DFT results

With hybrid DFT (HSE06), we obtain for a (110)-oriented film of Ta$_4$Nb$_4$Mo (~14 Å thick, indexed on the ordered crystal's axes, outermost Nb replaced by Ti) a total magnetic moment per atom of 0.58 Bohr magnetons per atom.

With AM05+U, we obtain for CaFe2Si2 [Fmmm] a total magnetic moment per atom of 0.25 Bohr magnetons per atom.

Calculations on ScVAs$_2$O$_8$ [C2/m] with DFT (r2SCAN) yield a total magnetic moment per atom of 0.17 Bohr magnetons per atom.

With BEEF-vdW, we obtain for TiRuFeAl [F$\bar{4}$3m] a total magnetic moment per atom of 0.19 Bohr magnetons per atom.

Calculations on CuC$_4$N$_2$H$_4$Cl$_2$ [C2/m] with r2SCAN+D3(BJ)-ATM yield a total magnetic moment per atom of 0.08 Bohr magnetons per atom.

With DFT (PBEsol), we obtain for Sr$_2$Cu$_2$CoO$_2$Se$_2$ (100) [I4/mmm] (5.8 Å thick layer) a total magnetic moment per atom of 0.26 Bohr magnetons per atom.

With HSE06+D3(BJ), we obtain for VMoSe3Te [Imm2] a total magnetic moment per atom of 0.17 Bohr magnetons per atom.

With DFT (r2SCAN), we obtain for fluorite-type samarium dihydride a total magnetic moment per atom of 1.98 Bohr magnetons per atom.

With DFT (PBEsol), we obtain for the (100) surface of CoCuAl [P21/m] (11.5 Å film) a total magnetic moment per atom of 0.42 Bohr magnetons per atom.

Calculations on neodymium oxybromide (100) [P4/nmm] (4.0 Å thick layer) with DFT (r2SCAN) yield a total magnetic moment per atom of 1.00 Bohr magnetons per atom.

Calculations on a (100)-oriented film of La$_2$Rh$_2$Bi (~8 Å thick, indexed on the ordered crystal's axes, outermost La replaced by Pr) with DFT (PBEsol) yield a total magnetic moment per atom of 0.41 Bohr magnetons per atom.

With DFT (PBEsol), we obtain for FeSb$_2$O$_6$ [P4$_2$/mnm] a total magnetic moment per atom of 0.47 Bohr magnetons per atom.

With DFT (r2SCAN), we obtain for Cr2MoAu12 [I4/m] a total magnetic moment per atom of 0.68 Bohr magnetons per atom.

Calculations on ordered Hf$_{0.75}$Ti$_{0.25}$Br$_{2.5}$I$_{0.5}$ [Cm] with rVV10 yield a total magnetic moment per atom of 0.06 Bohr magnetons per atom.

Calculations on Ta$_6$Cr$_5$Mn (001) [Immm] (6.5 Å thick layer) with DFT (r2SCAN) yield a total magnetic moment per atom of 0.85 Bohr magnetons per atom.

Calculations on Fe$_{16}$IrAu [C2/m] with EV93 yield a total magnetic moment per atom of 2.31 Bohr magnetons per atom.

Calculations on V$_2$Se$_3$ (010) [P$\bar{1}$] (13.2 Å thick layer) with DFT (PBEsol) (remark: not the ground state) yield a total magnetic moment per atom of 0.19 Bohr magnetons per atom.

With DFT (r2SCAN), we obtain for FePd$_8$ [I4/mmm] a total magnetic moment per atom of 0.70 Bohr magnetons per atom.

With hybrid DFT (HSE06), we obtain for ordered Sr$_2$Mo$_{0.5}$W$_{0.5}$O$_4$ [Cmmm] a total magnetic moment per atom of 0.14 Bohr magnetons per atom.

With hybrid DFT (HSE06), we obtain for MgCoO$_3$ (0001) [R$\bar{3}$] (9.0 Å thick layer) a total magnetic moment per atom of 0.20 Bohr magnetons per atom.

With DFT (LDA), we obtain for manganese(II) nitride (0001) [R$\bar{3}$c] (6.8 Å thick layer) a total magnetic moment per atom of 0.92 Bohr magnetons per atom.

With HSEsol, we obtain for Fe$_6$CoPt$_2$Ni (110) [P4mm] (5.8 Å thick layer) a total magnetic moment per atom of 2.24 Bohr magnetons per atom.

With DFT (PBEsol), we obtain for Co$_4$Pt$_5$Cu (101) [P4/mmm] (10.6 Å thick layer) a total magnetic moment per atom of 0.94 Bohr magnetons per atom.

Calculations on SmScGe (100) [I4/mmm] (4.3 Å thick layer) with DFT (PBEsol) yield a total magnetic moment per atom of 2.16 Bohr magnetons per atom.